Formula  Space group  System  Functional  Remark  Result
intermetallic CoPt<sub>2</sub>Ni  R-3m  (11-20)-oriented surface, 4.0-Å-thick slab  DFT (r2SCAN)  -  E<sub>surf</sub> 2.16 J/m²
intermetallic La<sub>3</sub>Cu<sub>2</sub>Zn<sub>7</sub>  C2/m  -  MACE-MPA-0 (machine-learned potential)  -  arithmetic mean of the Voigt and Reuss shear moduli 26.67 GPa; Hill-averaged Young's modulus 69.83 GPa; elastic modulus C<sub>11</sub> 93.36 GPa; elastic modulus C<sub>12</sub> 42.18 GPa; elastic modulus C<sub>13</sub> 47.00 GPa; elastic modulus C<sub>33</sub> 90.52 GPa
Mn<sub>2</sub>CrCGe  I4/mcm  -  HSE03  -  calculated energy band gap 0.00 eV
rhodium gallium selenide (RhGaSe<sub>3</sub>)  -  neutral missing Ga atom (VGa) in a sheet, 20 atoms per supercell, pure elements as reference  DFT (LDA)  doubtful: it includes the strain energy of another functional's geometry  formation enthalpy 2.77 eV
KAuC2  P4/mmm  (110) surface, 12.0 Å film  HSE12  -  calculated lowest direct bandgap 3.220 eV
intermetallic WMoCr  P3m1  (11-20)-oriented surface, 8.6-Å-thick slab  TASK  -  WF 4.40 eV
tetragonal trizinc diphosphide  -  W-for-Zn substitution (WZn) (site 1 of 3), substituted fraction x = 1/24  SCAN+rVV10  doubtful: it includes the strain energy of another functional's geometry  substitution energy E<sub>sub</sub> 2.59 eV
Ag4InBi  F-43m  Cd substituting for In, 1 in 4  DFT (r2SCAN)  doubtful  substitution energy E<sub>sub</sub> 0.23 eV